Computed values

the dissociation of SiOBr into SiO and Br in the gas phase was studied in r²SCAN-D4//ωB97X-D3(BJ) (remark: not checked against measurements), where its BDE(0 K) equals 1.62 eV.
an isolated pair of neutral Be and Pb atoms (lowest electronic state found, the interaction energy over the bare nuclei's repulsion) was studied in scalar-relativistic r²SCAN (remark: not checked against measurements), where its screening function Φ(R = 0.15 Å) equals 0.299, its screening function Φ(R = 0.2 Å) equals 0.222, its screening function Φ(R = 0.25 Å) equals 0.173, its screening function Φ(R = 0.3 Å) equals 0.137, its screening function Φ(R = 0.35 Å) equals 0.110 and its screening function Φ(R = 0.4 Å) equals 0.0884.
Within DFT (r2SCAN), a Ga atom (bonded to 5 O; 3.92 Å from the defect) at an O vacancy holding two H (charge +2; as one H on metal and a hydroxyl; the missing O was bonded to 1 In and 2 Ga; nearest metals Ga at 1.6 Å, Ga at 2.0 Å, In at 2.6 Å, Ga at 3.2 Å and Ga at 3.3 Å) in a-InGaZnO (In:Ga:Zn = 1:4:1) (remark: such values missed their lab check; a learned potential made the glass) is found to have a ⁷¹Ga quadrupolar coupling constant C_Q of -9.8 MHz and an electric-field-gradient (EFG) asymmetry η of 0.50.
polar orthorhombic (Pca21) ZrO2 with Mg on 3.12% of the cation sites and compensating vacancies on 1.56% of the O sites (clamped to the polar phase's (111) plane at -1% biaxial strain, in its own lowest orientation, one quasi-random Zr31MgO63 cell) was studied in r²SCAN+rVV10, where its ECN of Mg equals 5.5, its average bond length of Mg equals 2.097 angstrom, its ECN of Zr equals 6.7, its average bond length of Zr equals 2.137 angstrom, its ECN of O equals 3.4 and its average bond length of O equals 2.135 angstrom.
Within r²SCAN+rVV10, a short-circuited Ag(001)/PbZr₀.₅Ti₀.₅O₃(001)/Ag(001) capacitor with a tetragonal P4mm film (17 cation planes thick, ending in PbO, ordered alloy, fcc Ag strained to fit the film, single domain) (remark: not checked against measurements; an interface reacted) is found to have an out-of-plane internal field E_int in the film (positive if parallel to the polarization) of -0.9 MV/cm.
A Ga atom (bonded to 4 O at 1.83 to 1.91 Å) in amorphous In-Ga-Zn oxide (In:Ga:Zn = 1:3:2) (defect-free, quenched sample 2) was studied in DFT (r2SCAN) (remark: such values missed their lab check; a learned potential made the glass), where its ⁷¹Ga quadrupolar coupling constant C_Q equals -14.8 MHz and its electric-field-gradient (EFG) asymmetry η equals 0.58.
Tetrakis(dimethylamido)titanium adsorbed on a full inhibitor layer of acetylacetone (enol) (bound by Hacac → C5H7O2* + ½ H2; 2.5 per nm²) on clean ruthenium (0001) surface (lateral cell area: 1.57 nm²) was studied in transition-state theory on r²SCAN+rVV10 (remark: not checked against measurements; with estimated vibrations), where its activation energy of non-dissociative desorption at 250 °C (Arrhenius) equals 0.81 eV, its log10 of the pre-exponential for desorption of the adsorbed molecule without reaction, in s⁻¹, at 250 °C equals 18.8, its 150 °C rate constant for desorption as the intact molecule, as log10(k/s⁻¹) equals 9.2, its 250 °C rate constant for desorption as the intact molecule, as log10(k/s⁻¹) equals 11.1 and its 350 °C rate constant for desorption as the intact molecule, as log10(k/s⁻¹) equals 12.3.
Within RPBE, the P atom at the Mo/Ta coincidence interface with Mo(110) ∥ bcc Ta(110) (A = 0.63 nm² per solute, coincidence lattice of 9:8 surface meshes, azimuthal rotation 19.5°, Ta strained by 1.1% and 1.1%) (remark: not checked against measurements; an idealized interface, with no sites tried inside the Ta; an atom of the conductor has entered the other material) is found to have a ΔE_seg for the most stable segregation site, bulk Mo substitutional reference (negative = attractive) of -1.82 eV.
Within HSE06-D3(BJ)//r²SCAN+rVV10, the reaction [C11H19O2]* + Ru(EtCp)2 → EtCp* + [C11H19O2]Ru(EtCp)* (Ru(EtCp)2 = bis(ethylcyclopentadienyl)ruthenium) at a full inhibitor layer of 2,2,6,6-tetramethyl-3,5-heptanedione (enol) (bound by Hthd + OH* → C11H19O2* + H2O; 1.4 per nm²), less one molecule per cell, on amorphous SiO₂ with 4.1 OH per 100 Å² of surface (lateral cell area: 1.45 nm²) (remark: not checked against measurements; from a constrained structure, not a true saddle; one patch of a glass that a learned potential made; the slab has a lower form) is found to have a transition-state energy relative to the separated reactants of 5.89 eV and an activation energy Ea referenced to the adsorbed state of 6.97 eV.
Within DFT (PBEsol), the 8-formula-unit perovskite SrHfO₃ cell containing 1 Sc in place of Hf and 1 H on interstitial sites (most stable configuration found, fully relaxed, P1 symmetry, pseudocubic a ≤ b ≤ c, clamped single-domain values at 0 K) (remark: the same calculation in r2SCAN+rVV10 missed its lab check) is found to have a smallest principal component of the static permittivity tensor of 25.1, a principal static dielectric constant ε2 (ε1 ≤ ε2 ≤ ε3) of 28.5 and a largest principal zero-frequency dielectric constant of 31.8.
Methoxytrimethylsilane adsorbed on clean TiN (100) facet (lateral cell area: 1.16 nm²) was studied in RPBE//r²SCAN+rVV10 (remark: not checked against measurements), where its molecular adsorption energy (negative if bound) equals 0.45 eV.
the surface reaction CCHCHCCCHO* + O* ⟶ CCHCHCCCO* + OH* on the Rh(211) slab was studied in harmonic transition-state theory on r²SCAN+rVV10//rev-vdW-DF2 (remark: the same calculation in rev-vdW-DF2 missed its lab check on barriers; the slab's lower magnetic state isn't used), where its common logarithm of the rate constant of the forward reaction in s⁻¹ per site, at 200 °C and unit coverages equals -0.5, its common logarithm of the rate constant of the forward reaction in s⁻¹ per site, at 300 °C and unit coverages equals 1.9, its common logarithm of the rate constant of the forward reaction in s⁻¹ per site, at 400 °C and unit coverages equals 3.5 and its base-10 logarithm of the per-site reverse rate constant in s⁻¹ at 300 °C and unit coverages equals -0.3.
Within PBEsol + Landauer transport, W at the Σ5 (210)[001] symmetric tilt grain boundary in fcc Ir (substitutional at Ir site, 6.05 solute atoms/nm²) (remark: the same calculation in r2SCAN missed its lab check on pure metals' clean boundaries; may not be converged) is found to have a RA_doped − RA_clean of 0.542 fΩ m², a RA of 0.990 fΩ m², an average probability of electron reflection of 67.1 % and an areal Landauer conductance of 0.6784 ×10¹⁵ S/m².
A complex of a N-for-As substitution and an interstitial H atom (N_As–Hᵢ) in GaAs (gallium(III) arsenide) (charge +1, C3v symmetry, local vibrational mode: the 3rd highest of 4, 2-fold degenerate) was studied in PBEsol at r²SCAN's lattice, where its harmonic vibrational frequency (64-site supercell, single k-point) equals 423 cm-1.
Within r²SCAN ΔSCF on r²SCAN+rVV10 geometries, a surface O atom (bonded to 2 Hf, and to Hf of the adsorbate; level with the adsorbate-free surface's top heavy atom) beside the adsorbed product of the step Hf(NMe2)4 → Hf(NMe2)3* + NMe2* on clean (-111) face of HfO₂ in the monoclinic phase (coverage = 0.76/nm2) (remark: its lab check passed, but had no case like this; the product may have lower forms) is found to have an O 1s binding energy (referenced to the vacuum level of the adsorbate-free surface, calibrated to one measured line) of 535.32 eV, an O 1s binding energy shift relative to the substrate peak of -0.17 eV, an initial-state component of the O 1s binding energy shift with respect to the substrate line of -0.29 eV and a relaxation contribution to the O 1s chemical shift with respect to the substrate peak of 0.12 eV.
Within r²SCAN on r²SCAN+rVV10 geometries, a vacuum-separated ZrO₂ (-111) slab containing 5 cation layers and constructed from the monoclinic structure (space group P21/c) (2 O replaced by NH on each surface per 44 Å² cell) (remark: not checked against measurements; sensitive to the arrangement of H) is found to have an unsigned vacuum potential jump ΔV_vac between opposite faces of 0.00 eV.
Within RPBE on rescaled r²SCAN geometries, an isolated 1.17 nm thick (010) slab of NiSi (nickel monosilicide) in Pnma, orthorhombic (thickness of 7 atomic planes) is found to have a Fermi-level DOS per atom of 0.358 states/(eV atom).
the aqueous conversion of [In(C9H6NO)(H2O)4]²⁺ (octahedral, singlet, ligand bound by 1 phenolic O and 1 ring N) to [In(C9H6NO)(H2O)5]²⁺ (pentagonal bipyramidal, singlet, ligand bound by 1 phenolic O and 1 ring N) (balanced by liquid water; ligand, in any protonation state: 8-hydroxyquinolinate) was studied in ωB97M-V/SMD//B3LYP-D4 with no outer waters (remark: not checked against measurements; a structure keeps a stray imaginary mode), where its ΔG°(25 °C) equals 15.4 kJ mol⁻¹.
one Hf atom on a free-standing 1H-MoSe₂ monolayer with a top-bottom Se vacancy pair at the closest possible separation (at its landing site) was studied in r²SCAN+rVV10 (remark: this method missed its lab check), where its perpendicular distance from the mid-plane of the sheet equals 1.88 angstrom.
Within r²SCAN+rVV10, a Pca2_1 Hf₀.₅Zr₀.₅O₂(111) ferroelectric capacitor with Rh(111) electrodes under short-circuit boundary conditions (6 cation planes thick, ordered alloy, fcc Rh strained to fit the film, abrupt single-domain model, polarization counted from cubic fluorite, polarized from bottom to top, with one O vacancy just under cation plane 2 from the bottom (by its place in the cubic fluorite), on a site that is fourfold in the bulk, one per 45 Å², neutral cell, planes counted from the interface that the polarization points away from) (remark: not checked against measurements; the defect is spread over several sites) is found to have a mean Bader charge per cation in cation plane 1 of 2.53 e, a mean Bader charge per cation in cation plane 2 of 2.66 e, a mean Bader charge per cation in cation plane 3 of 2.67 e, a mean Bader charge per cation in cation plane 4 of 2.67 e, a mean Bader charge per cation in cation plane 5 of 2.67 e and a mean Bader charge per cation in cation plane 6 of 2.53 e.
the gas-phase reaction BH2(nPr) → BH2 + nPr was studied in PBE0-D3(BJ), where its d_reactant(B-C), leaving ligand equals 1.548 angstrom, its total Wiberg-Mayer bond order to the dissociating ligand equals 1.08, its relaxed force constant of the breaking bond equals 381 N/m, its q_Bader(LG), reactant (LG = leaving group) equals -0.65 e and its non-ZPE-corrected dissociation energy to fragments in their unrelaxed geometries equals 485 kJ mol⁻¹.
The reaction [C6H6N]* + W(CO)6 → [C6H6N]W(CO)5* + CO at a full inhibitor layer of aniline (bound by aniline + OH* → C6H6N* + H2O; 4.5 per nm²) on amorphous Al₂O₃ with 7.2 OH per 100 Å² of surface (supercell area 1.11 nm², p_gas = 10 Pa) was studied in transition-state theory on r²SCAN+rVV10 (remark: not checked against measurements; a structure isn't fully relaxed; from a constrained structure, not a true saddle; one patch of a glass that a learned potential made; the final products' energy is unknown; the slab has a lower form; with estimated vibrations), where its log10 of the net rate per site in s⁻¹ at 150 °C, ignoring competing reactions equals -54.8, its log10 of the net rate per site in s⁻¹ at 250 °C, ignoring competing reactions equals -44.5 and its log10 of the net rate per site in s⁻¹ at 350 °C, ignoring competing reactions equals -37.4.
An O atom (bonded to 3 Ga at 1.90 to 2.01 Å) in amorphous Ga2O3 (defect-free, quenched sample 3) was studied in DFT (r2SCAN) (remark: such values missed their lab check; a learned potential made the glass), where its ¹⁷O quadrupole coupling constant (C_Q) equals 7.04 MHz and its electric-field-gradient (EFG) asymmetry η equals 0.29.
the aqueous cleavage of the Si-O bond of Si(OSiH3)2(OH)-OSiH3 (a cluster model of SiO2) by water (helped by NH4⁺) (microsolvated by 3 extra waters, 1 mol/L etchant, associative route) was studied in ωB97M-V/C-PCM//B3LYP-D4 (remark: this method missed its lab check), where its ΔGRC relative to isolated reactants (T = 25 °C) equals 27.5 kJ mol⁻¹, its ΔG(INT1, adduct) at 25 °C relative to separated reactants equals 100.5 kJ mol⁻¹, its ΔG of the second intermediate vs. separated reactants (adduct, 25 °C) equals 82.6 kJ mol⁻¹ and its G(product complex) − G(separated reactants) at 25 °C equals 38.6 kJ mol⁻¹.
gas-phase ligand exchange between IrCl₃ and Si₂H₆ to form IrHCl₂ and SiH₃SiH₂Cl was studied in transition-state theory with Eckart tunneling on ωB97M-V//ωB97X-D3(BJ) (remark: not checked against measurements; in ωB97M-V at 300 °C it's limited by collisions, so only an upper bound; overstated, as the saddle lies below the reactants; strong spin-orbit coupling is left out), where its log10 of the per-collision reaction probability at 100 °C in the high-pressure limit equals 0.0, its log10 of the per-collision reaction probability at 200 °C in the high-pressure limit equals 0.0, its log10 of the per-collision reaction probability at 300 °C in the high-pressure limit equals 0.0 and its log10 of the per-collision reaction probability at 400 °C in the high-pressure limit equals -0.1.
bare NiAl(110) following chlorine adsorption, 13.0 × 10¹⁴ cm⁻² Cl added (lateral cell area of 0.92 nm²) was studied in r²SCAN+rVV10 (remark: a rebuilt layer, which a real surface needn't reach; this method missed its lab check on level shifts), where its work function Φ equals 6.26 eV and its change in surface work function compared with the surface before modification equals 1.38 eV.
gaseous HfOBr2 (name: dibromooxohafnium) was studied in ωB97X-D3(BJ), where its net atomic charge of hafnium in the Hirshfeld scheme equals 0.87 e, its net atomic charge of oxygen in the Hirshfeld scheme equals -0.47 e and its Hirshfeld partial charge on each bromine atom equals -0.20 e.
Within DFT (r2SCAN), rock salt Al0.67Sc0.33N with Ti on 12.5% of the cation sites and compensating vacancies on 4.17% of the cation sites (stress-free, one quasi-random Al24Sc16Ti6N48 cell) (remark: not checked against measurements) is found to have a unit-cell edge length a of 4.248 angstrom.
Within r²SCAN-D4//ωB97X-D3(BJ), the NH₃⁺ + In + 2e⁻ fragmentation channel of gas-phase In(NH₃) under electron ionization (remark: not checked against measurements) is found to have a thermodynamic energy threshold E_thr at 0 K of 10.26 eV.
A vacancy of C next to a vacancy of Si in 3C-SiC in F-43m (3C polytype, charge +1, spin 3/2, about C3v symmetry, nucleus: Si with 4 C at 1.88 to 1.89 Å, 4.61 Å from the atom with the most spin, mean of 3 alike) was studied in hybrid DFT (HSE06) (remark: a state with opposed spins is lower; not HSE06's ground state; the isotropic part lacks core polarization), where its isotropic ²⁹Si hyperfine parameter A_iso equals -2.27 MHz and its ²⁹Si anisotropic hyperfine parameter b (with A∥ = a + 2b) equals -0.43 MHz.
Within rev-vdW-DF2, cyclo[CH2CHCHCHCHCH] adsorbed on Mo/Si-terminated tetragonal MoSi2(110) is found to have a shortest adsorbate-to-substrate C–Mo bond distance of 2.32 angstrom, a shortest adsorbate-to-substrate C–Si bond distance of 1.98 angstrom and a largest C-C bond length inside the adsorbate of 1.52 angstrom.
A C atom (in C4F5; bonded to 2 F and C, and to Si of the surface; one of 2 alike) of reacted hexafluorobutadiene (split into C4F5 (on Co and Si) and F (on Si)) on bare CoSi₂(111) slab whose topmost trilayer is Si–Co–Si (coverage = 0.91/nm2) was studied in r²SCAN ΔSCF on r²SCAN+rVV10 geometries (remark: its lab check passed, but had no case like this; other products may be lower), where its C 1s core-electron binding energy (CEBE) from EF on a scale anchored to one measured line equals 287.32 eV.